Calculated properties

formula & case & method & remark & result \\
\hline
clean TiN(100) & reaction MoCl5 → MoCl4* + Cl* at a full inhibitor layer of hexafluoroacetylacetone (enol) (bound by Hhfac → C5HO2F6* + ½ H2; 2.8 per nm²), A = 1.78 nm², P = 10 Pa & transition-state theory on optB88-vdW//r²SCAN+rVV10 & not checked against measurements; a product has no bond to the surface, and might desorb; an unconfirmed saddle; other bonds change too; the adsorbed precursor is ionized, so this holds only at about one per cell; the product can fall back, so it assumes a further step that takes 1 s; with estimated vibrations & log10 of net reaction events per site per second at 250 °C, disregarding competing reactions -7.6; log10 of net reaction events per site per second at 400 °C, disregarding competing reactions -8.5; log10 of net reaction events per site per second at 550 °C, disregarding competing reactions -9.6 \\
a-Si₃N₄ with 4.3 NH₂/nm² and 4.3 NH/nm² & reaction [C2H2N3]* + HfCl4 → Cl* + [C2H2N3]HfCl3 at a full inhibitor layer of 1,2,4-triazole (bound by triazole + NH2* → C2H2N3* + NH3; 3.4 per nm²), less one molecule per cell,, A = 1.16 nm², P = 10 Pa & transition-state theory on rev-vdW-DF2//r²SCAN+rVV10 & not checked against measurements; from a constrained structure, not a true saddle; its edge-sharing tetrahedra may be unusually reactive; one patch of a glass that a learned potential made; the slab has a lower form; with estimated vibrations & log10 of net reaction events per site per second at 150 °C, disregarding competing reactions -13.7; log10 of net reaction events per site per second at 250 °C, disregarding competing reactions -8.6; log10 of net reaction events per site per second at 350 °C, disregarding competing reactions -5.1 \\